Calculated properties

MgSnPbBr6 (P312, No. 149) was studied in DFT (PBE) (remark: doubtful: it includes the strain energy of another functional's geometry), where its mixing energy relative to MgSn2Br6 and MgPb2Br6 in the P-31m structure equals 0.013 meV atom⁻¹.